DFT results

beta-cristobalite SiO₂ in #122, uniaxial strain ε = +2% along [110] / optB88-vdW / elastic strain energy: 0.734 meV atom⁻¹ / uniaxial normal stress (compression negative): 0.873 GPa
alpha-AgGaO2 in R-3m, +2.25% shear strain between [1-100] and [11-20] / WC / elastic strain energy: 1.491 meV atom⁻¹ / tangential stress: 1.727 GPa